Simulation summary

We ran HSE on the (11-20) surface of Y4ZnC2Bi (space group P-6m2) (7.2 Å film) and found that its work function Φ is 2.44 eV.

When the (100) facet of CaZn2GaAl (space group I-4m2) (8.1 Å film) is calculated with GGA-PBEsol (remark: doubtful), the work function Φ is 3.91 eV.